Simulation summary

According to r2SCAN+rVV10, B1-phase AlN with Ca occupying 4.17% and V occupying 2.08% of cation sites (fully relaxed Al45Ca2VN48 supercell, one special quasi-random structure) (remark: this method missed its lab check) has a relative energy with respect to the wurtzite phase of 301.2 meV per formula unit.
At the GGA-PBEsol level, layered hexagonal (held flat) AlN with Cr on 25% of the cation sites (stress-free, one quasi-random Al36Cr12N48 cell) (remark: not checked against measurements; a structure has almost no gap, so the k-mesh may be too coarse; an electronic state is unsure) shows a relative energy with respect to the wurtzite phase of 46.7 meV per formula unit.
At the GGA-PBEsol level, B1-phase GaN with Mg occupying 12.5% and Zr occupying 12.5% of cation sites (fully relaxed Ga36Mg6Zr6N48 supercell, one special quasi-random structure) (remark: the same calculation in r2SCAN+rVV10 missed its lab check) shows a relative energy with respect to the wurtzite phase of 467.9 meV per formula unit.
At the r2SCAN+rVV10 level, cubic zinc-blende AlN with Ge substituted on 18.8% of the cation sites and 6.25% of the cation sites left vacant for charge compensation (fully relaxed Al36Ge9N48 supercell, one special quasi-random structure) (remark: not checked against measurements) shows a relative energy with respect to the wurtzite phase of 55.6 meV per formula unit.
At the r2SCAN+rVV10 level, halite-structured Al0.67Sc0.33N with a cation-site Ca occupancy of 12.5% and compensating nitrogen vacancies making up 4.17% of the N sublattice (fully relaxed Al26Sc16Ca6N46 supercell, one special quasi-random structure) (remark: this method missed its lab check) shows a relative energy with respect to the wurtzite phase of 82.1 meV per formula unit.
At the GGA-PBEsol level, Al0.67Sc0.33N in the NaCl (B1) structure containing 16.7% yttrium on the metal sites (fully relaxed Al24Sc16Y8N48 supercell, one special quasi-random structure) (remark: the same calculation in r2SCAN+rVV10 missed its lab check) shows a relative energy with respect to the wurtzite phase of 32.0 meV per formula unit.
According to r2SCAN+rVV10, layered hexagonal Ga0.75Sc0.25N doped with 16.7 cat% Al, held flat (fully relaxed Ga28Sc12Al8N48 supercell, one special quasi-random structure) (remark: not checked against measurements) has a relative energy with respect to the wurtzite phase of 237.1 meV per formula unit.
According to r2SCAN+rVV10, rock salt GaN with Zn on 12.5% of the cation sites and compensating vacancies on 4.17% of the N sites (stress-free, one quasi-random Ga42Zn6N46 cell) (remark: this method missed its lab check) has a relative energy with respect to the wurtzite phase of 749.1 meV per formula unit.